Formula, Space group, System, Method, Result
tetragonal NbRh4Zn2Ga, P4/mmm, -, DFT-r2SCAN, average volume per atom 13.9 Å³/atom
orthorhombic Pa2Ni9P, Immm, He in an interstitial position, DFT-r2SCAN, E_b of one added He atom -2.25 eV; effective volume of one added helium atom 5.2 Å^3; Δμ_tot of the cell upon incorporation of a single He atom 0.00 μB